According to PBE, the hexagonal TiPdGe(10-10) surface (P-62m, No. 189) (3.8 Å thick layer) has a vacuum work function of 4.41 eV.
At the r2SCAN+rVV10 level, the monoclinic TaNSe(0 0 1) surface (P21/c, No. 14) (8.4 Å thick layer) shows an electron affinity of 5.79 eV.
According to PET-MAD-S 1.6+D3(BJ) (machine-learned potential), a sheet of SnSSe (C2/m) (1 layer) has a cleaving energy of 0.29 J/m2.
According to PBE, the (11-20) surface of rhombohedral Sb (R-3m) (8.8 Å film) (remark: doubtful) has a DOS within ~0.2 eV of EF of 0.211 states/eV per atom.
At the LDA level, a sheet of Ga2SeS (P3m1) (4 layers) (remark: doubtful) shows an ionization potential (IP) of 5.96 eV.
According to LDA, the (10-10) surface of CoNi2Si6 (P-3m1) (9.8 Å film) (remark: doubtful: it includes the strain energy of another functional's geometry) has an E_surf of 1.95 J/m2.
According to PBE, I replacing S in a sheet of tantalum disulfide (1 in every 24 substituted) (remark: doubtful) has a vacuum work function of 5.84 eV.
At the r2SCAN level, trigonal Cs3SbAsI9 (P3m1, No. 156) shows a V/N of 45.5 Å3/atom.
According to PBE+D3(BJ), Mo replacing W (next to 6 S) in trigonal tungsten sulfoselenide (P3m1, No. 156) (1 in every 12 substituted) has an a-axis lattice constant of 3.219 angstrom, a cell parameter along the c axis of 18.62 angstrom, an avg. dopant–NN distance (6 neighbors) of 2.421 angstrom and a relative change in volume per atom of -0.069 %.
According to PBE, monoclinic Ga3AlAsN3 (Pm, No. 6) (remark: doubtful: it includes the strain energy of another functional's geometry) has a formation energy of -0.43 eV/atom.
At the r2SCAN+D3(BJ)-ATM level, the neutral O vacancy (site 3 of 6) in orthorhombic ordered Hf0.75Zr0.25O2 (Pmm2, No. 25) (cell size N_atoms = 24) shows a calculated widest gap in the density of states around EF of 2.673 eV and a calculated ε(lowest unoccupied) − ε(highest occupied) of 1.518 eV.
At the PBEsol level, rhombohedral ordered GaAl0.5In0.5O3 (R3, No. 146) shows a ΔH_mix relative to GaAlO3 (R-3) and GaInO3 (R-3) of 24.52 meV/atom.